Computed values

HSE06 run on Li3LaP2 (P-3m1, no. 164) finished: calculated electronic band gap = 1.02 eV